Simulation summary

| crystal | space group | system | method | result |
|---|---|---|---|---|
| Cr3Si-type V₃As | - | r2SCAN-optimized geometry | LAK | ballistic conductance per area (across the (001) plane) 0.287 ×10¹⁵ S/m²; ballistic conductance per area (across the (110) plane) 0.297 ×10¹⁵ S/m²; ballistic conductance per area (across the (111) plane) 0.303 ×10¹⁵ S/m² |
| orthorhombic Lu₄Ni₁₃C₄ | Cmmm | r2SCAN-relaxed structure, c < a < b | DFT (r2SCAN) | ballistic conductance per area (across the (111) plane) 0.285 ×10¹⁵ S/m² |
| LaNi9Si2 | I41/amd | r2SCAN structure | DFT (PBEsol) | ballistic conductance per area (across the (001) plane) 0.529 ×10¹⁵ S/m²; ballistic conductance per area (across the (100) plane) 0.290 ×10¹⁵ S/m²; ballistic conductance per area (across the (110) plane) 0.309 ×10¹⁵ S/m²; ballistic conductance per area (across the (101) plane) 0.478 ×10¹⁵ S/m²; ballistic conductance per area (across the (111) plane) 0.449 ×10¹⁵ S/m² |
| delta-Pd₂Al₃ | P3̄m1 | r2SCAN-optimized geometry | r2SCAN with spin–orbit coupling | ballistic conductance per area (across the (0001) plane) 0.423 ×10¹⁵ S/m²; ballistic conductance per area (across the (10-10) plane) 0.547 ×10¹⁵ S/m²; ballistic conductance per area (across the (11-20) plane) 0.540 ×10¹⁵ S/m²; ballistic conductance per area (across the (10-11) plane) 0.517 ×10¹⁵ S/m² |